Simulation summary

compound; symmetry; theory; remark; result
InGaAl3N5; Imm2, #44; PBEsol; doubtful; hole mass (harmonic mean over directions) 0.640 m_e
SrAlGaSe4; Ama2; PBEsol; doubtful; hole mass (harmonic mean over directions) 0.665 m_e
BaMgTe2; R3m, #160; PBEsol+D3(BJ); -; "hole mass (harmonic mean over directions) 0.250 m_e; shear modulus (Hill average) 23.08 GPa; Young's modulus (Hill average) 59.12 GPa; elastic constant C11 64.98 GPa; elastic constant C12 32.95 GPa"
Li2B2STe2Se; C2, #5; revTPSS; -; hole mass (harmonic mean over directions) 0.346 m_e
CsKRb2Te2; P-3m1; PBEsol; -; "hole mass (harmonic mean over directions) 0.474 m_e; shear modulus (Hill average) 6.00 GPa; Young's modulus (Hill average) 15.73 GPa; elastic constant C11 28.54 GPa; elastic constant C12 19.50 GPa"
CaMg5P4; P-3m1, #164; PBEsol+D3; -; hole mass (harmonic mean over directions) 0.301 m_e
RaSrSe2; R-3m, #166; optB88-vdW; -; hole mass (harmonic mean over directions) 0.449 m_e
Ca4GeTe5; I4/mmm, #139; optB88-vdW; doubtful; hole mass (harmonic mean over directions) 0.146 m_e
Sr2HgP2; I4/mmm; r2SCAN; -; hole mass (harmonic mean over directions) 0.414 m_e
K2ThSnSe2S2; P2/m, #10; r2SCAN+D3(BJ)-ATM; doubtful; hole mass (harmonic mean over directions) 0.528 m_e
ZnTl2SiP4; I-42m, #121; r2SCAN; -; hole mass (harmonic mean over directions) 0.144 m_e
CsOsF6 (cesium hexafluoroosmate(V)); R-3m, #166; HISS; doubtful; hole mass (harmonic mean over directions) 8.376 m_e
Ca2CN2O; R-3m, #166; PBEsol; -; "hole mass (harmonic mean over directions) 0.992 m_e; shear modulus (Hill average) 24.70 GPa; Young's modulus (Hill average) 67.96 GPa; elastic constant C11 135.3 GPa; elastic constant C12 53.54 GPa"
In2Al3GaP6; P1, #1; r2SCAN+D3(BJ)-ATM; -; hole mass (harmonic mean over directions) 0.294 m_e
Ba3MoO6; C2/m, #12; PBEsol; -; "hole mass (harmonic mean over directions) 1.767 m_e; shear modulus (Hill average) 22.05 GPa; Young's modulus (Hill average) 61.56 GPa; Poisson's ratio (Hill average) 0.396; longitudinal speed of sound in a polycrystal 4.585 km/s"
MgIn2GeN4; I-42m; LDA; -; hole mass (harmonic mean over directions) 0.309 m_e
Pb6Se5Te; C2/m, #12; PBEsol; doubtful: the gap is so narrow that the bands may be inverted; hole mass (harmonic mean over directions) 0.096 m_e
Ba2Ca2IBr7; Cm, #8; r2SCAN+D3(BJ); -; hole mass (harmonic mean over directions) 1.373 m_e
Be2GeSiAs4; I-4; BEEF-vdW; -; hole mass (harmonic mean over directions) 0.204 m_e
Cd2Mg5Se7; R3m, #160; r2SCAN; -; "hole mass (harmonic mean over directions) 0.553 m_e; shear modulus (Hill average) 16.86 GPa; Young's modulus (Hill average) 45.47 GPa; elastic constant C11 77.91 GPa; elastic constant C12 38.65 GPa"
ScAlPAs; R3m, #160; MS1; -; hole mass (harmonic mean over directions) 0.417 m_e
InPO4 (indium phosphate); I41/amd, #141; HLE16; doubtful; hole mass (harmonic mean over directions) 3.437 m_e
KZnHgGaSe4; I-4, #82; TASK; doubtful; hole mass (harmonic mean over directions) 0.835 m_e
SrCaNBr; P63mc, #186; r2SCAN+D4; doubtful; hole mass (harmonic mean over directions) 3.143 m_e